Calculated properties

r2SCAN+rVV10 run on fcc Pt(111) on top of fcc Au(111) finished: work of separation = 2.98 J/m², shortest distance across = 2.66 Å, contact potential = 0.564 eV
r2SCAN+rVV10 run on orthorhombic AlGaN2(100) [wurtzite (11-20)] on top of orthorhombic Ta3N5(110) finished: work of separation = 1.98 J/m², shortest distance across = 1.86 Å, interface dipole = 0.267 eV
r2SCAN+rVV10 run on pyrochlore La2Zr2O7(110) on top of cubic ScNiBi(110) finished: work of separation = 0.899 J/m², shortest distance across = 2.00 Å, interface dipole = -1.39 eV
r2SCAN+rVV10 run on hexagonal WB2(0001) on top of hexagonal Ru(10-11), lattice match 3 finished: work of separation = 6.36 J/m², shortest distance across = 2.44 Å, contact potential = -0.110 eV
r2SCAN+rVV10 run on trigonal CaMg2As2(10-11) on top of hexagonal ZnO(10-10) finished: work of separation = 1.27 J/m², shortest distance across = 1.94 Å, interface dipole = -0.925 eV
r2SCAN+rVV10 run on W(110) on Mo2N(101) (anti-anatase structure) finished: work of separation = 4.76 J/m², work of adhesion (at most twice the metal's surface energy) = 4.76 J/m², contact angle = 77.5 degrees, spacing = 1.39 Å
r2SCAN+rVV10 run on rock-salt NaI(110) on top of benitoite-type BaTiSi3O9(0001) finished: work of separation = 0.677 J/m², shortest distance across = 2.17 Å, interface dipole = -0.319 eV
r2SCAN+rVV10 run on Fm-3m La(100) on Fm-3m HoTe(100) finished: work of separation = 1.11 J/m², shortest distance across = 3.30 Å, contact potential = -0.636 eV
r2SCAN+rVV10 run on antifluorite Na2Te(111) on top of rhombohedral YOF(0001) finished: work of separation = 0.256 J/m², shortest distance across = 2.32 Å, interface dipole = -0.0693 eV
r2SCAN+rVV10 run on hexagonal WC(10-10) on top of CsCl-type NdZn(110) finished: work of separation = 3.40 J/m², shortest distance across = 2.05 Å, contact potential = 2.07 eV
r2SCAN+rVV10 run on orthorhombic Y4C5(010) on top of fcc Cu(110), lattice match 4 finished: work of separation = 3.00 J/m², shortest distance across = 2.01 Å, contact potential = -1.39 eV
r2SCAN+rVV10 run on I41/amd YSi2(001) on Pm-3m Ti3AlN(100) finished: work of separation = 3.56 J/m², shortest distance across = 2.61 Å, contact potential = 0.870 eV
r2SCAN+rVV10 run on P4/nmm TmOI(001) on I-4 Cu2ZnSnS4(001), fit 2 finished: work of separation = 0.349 J/m², shortest distance across = 3.23 Å, interface dipole = -0.802 eV
r2SCAN+rVV10 run on P-3m1 Ac2O3(01-11) on Fd-3m Si(100) finished: work of separation = 1.47 J/m², shortest distance across = 1.67 Å, interface dipole = -2.33 eV
r2SCAN+rVV10 run on L12 NbRh3(111) on top of hexagonal Sm(0001) finished: work of separation = 3.85 J/m², shortest distance across = 2.63 Å, contact potential = 1.59 eV
r2SCAN+rVV10 run on orthorhombic Ta3N5(110) on top of β-NaN3(01-12) finished: work of separation = 1.03 J/m², shortest distance across = 2.29 Å, interface dipole = 2.03 eV
r2SCAN+rVV10 run on C15 ScNi2(111) on top of orthorhombic Ru5Si3(100) finished: work of separation = 4.59 J/m², shortest distance across = 2.27 Å, contact potential = -0.908 eV
r2SCAN+rVV10 run on SnSe(100) [Pnma] on top of cubic InSb(111)A finished: work of separation = 0.483 J/m², shortest distance across = 3.01 Å
r2SCAN+rVV10 run on P42/mnm MgF2(110) on P42/mnm TiO2(110) finished: work of separation = 1.75 J/m², shortest distance across = 2.04 Å, interface dipole = 0.503 eV
r2SCAN+rVV10 run on I4/mcm CuAl2(110) on Im-3m W(110) finished: work of separation = 4.17 J/m², shortest distance across = 2.61 Å, contact potential = -0.520 eV
r2SCAN+rVV10 run on zircon-type HfSiO4(101) on top of tetragonal MgF2(110), lattice match 3 finished: work of separation = 0.750 J/m², shortest distance across = 2.08 Å, interface dipole = -0.770 eV
r2SCAN+rVV10 run on tetragonal Ba3TiS5(001) on top of orthorhombic RuP2(101) finished: work of separation = 1.11 J/m², shortest distance across = 2.12 Å, interface dipole = -1.32 eV
r2SCAN+rVV10 run on Pm-3m ScPt3(100) on Fm-3m KF(100) (remark: this method failed a lab check: work of separation) finished: work of separation = 0.528 J/m²
r2SCAN+rVV10 run on rhombohedral Ni3Se2(10-11) on top of tetragonal CuMnAs(001) finished: work of separation = 2.06 J/m², shortest distance across = 2.40 Å, contact potential = -0.0476 eV